Compound & Space group & System & Functional & Mean transverse strain ε_trans [%] \\
\hline
NiZnTi2O6 & R3 & -1% uniaxial strain along [1-100] & DFT (PBEsol) & 0.355 \\